Q: What does HSE06 give for ordered PbHf<sub>0.5</sub>Ti<sub>0.5</sub>O<sub>3</sub> (#123) (under 2 GPa)?
A: The theoretical band gap is 2.83 eV.

Q: What does PBEsol give for orthorhombic cesium lead bromide (uniaxial strain ε = +1% along [100]) (remark: doubtful: the result may have an error that comes from the set-up or the analysis)?
A: The mean electron mass is 0.61 electron masses.

Task: estimate the GFN1-xTB (tight binding) result for ordered AlP<sub>0.8</sub>As<sub>0.2</sub> (#82) (biaxial ε<sub>∥</sub> = -3%, (001) plane).
Answer: energy relative to the unstrained cell 12.89 meV/atom and mean in-plane stress, positive in tension -3.348 GPa

Task: estimate the SevenNet-l3i5 (machine-learned potential) result for Li2LuInO4 (I-4m2).
Answer: elastic constant C44 64.64 GPa

Task: estimate the PBE result for SnV<sub>2</sub>Mg<sub>5</sub>Cs<sub>2</sub> (#139).
Answer: volume 33.6 Å³ per atom

Task: estimate the optB86b-vdW result for Sn<sub>2</sub>SrSi<sub>2</sub> (#164).
Answer: energy of formation -0.15 eV per atom

Task: estimate the PET-OMat-S (machine-learned potential) result for ordered Ge<sub>2.5</sub>Si<sub>0.5</sub>N<sub>4</sub> (#82).
Answer: elastic constant C44 150.5 GPa, Poisson's ratio (Hill average) 0.265, Vickers hardness (empirical estimate) 16.22 GPa, longitudinal speed of sound in a polycrystal 7.982 km/s, transverse speed of sound in a polycrystal 4.512 km/s and elastic Debye temperature 665.5 K

Q: What does PBEsol give for AgIrMoW (#25)?
A: The density of states within about 0.2 eV of the Fermi level is 0.685 states/eV per atom, the mean Fermi velocity is 3.923 10⁵ m/s, the Drude plasma energy (mean over directions) is 4.751 eV and the resistivity times mean free path, ρλ (mean over directions) is 9.820 10⁻¹⁶ Ω m².